r²SCAN run on mawbyite (H2PbFe2As2O10), Pt incorporated on the Fe sublattice, 25% Pt (remark: not the ground state) finished: net spin moment of the cell = 14 μB, largest spin moment on one atom = 3.865 μB
PBE run on In3Sn2 [C2/m, No. 12] finished: formation energy = 0.02 eV per atom
PBE run on Cu3CdAl8 [Cmmm, No. 65], Au incorporated on the Cu sublattice (site 2 of 2), 1 in 6 finished: density of states within about 0.4 eV of the Fermi level = 0.266 states/eV per atom
PBEsol run on Sn4Te3S3Se2, nanosheet finished: mean distance to the nearest neighbour = 2.694 Å, height between the outermost atoms = 3.762 Å, lattice constant a = 3.750 Å, lattice constant b = 13.44 Å, mean distance from S to its 3 nearest neighbours = 2.594 Å, mean distance from Te to its 3 nearest neighbours = 2.912 Å
HSE06 run on Mo3S4Te2, nanosheet (remark: doubtful) finished: ionization potential = 5.14 eV
r²SCAN run on SrCaZn4P4 [C2/m, No. 12] (remark: doubtful) finished: mean electron effective mass = 0.33 electron masses
PBEsol run on YScInN3(110) surface [I4mm, No. 107], 9.3 Å film finished: mean distance to the nearest neighbour = 2.234 Å, distance between the film's outermost nuclei = 7.141 Å, shortest distance between two atoms = 2.144 Å
PBEsol run on hexagonal close-packed nickel(0001) surface, 6.0 Å film finished: work function = 5.25 eV [expt.: Ni (phase not stated): work function 5.15 eV (clean surface in vacuum)]
r2SCAN+rVV10 run on Al2TeSe [R3m, No. 160] finished: mean electron effective mass = 0.41 electron masses
PBE run on TaSiC2 [P3m1], neutral C vacancy (site 4 of 6), 36-atom cell finished: mean outward shift of the defect site's first shell of neighbours = 0.267 Å, largest shift of a host atom = 0.541 Å
PBEsol run on TiPdGe(10-10) surface [P-62m, No. 189], 3.8 Å film finished: work function = 4.67 eV
LDA run on boron phosphide (BP) [P63/mmc, No. 194], nanosheet, 3 layers finished: cleavage energy = 0.17 J/m²